We ran DFT-r2SCAN on Ho6TlGa2 (Immm, orthorhombic) and found that its E_form is -0.50 eV per atom.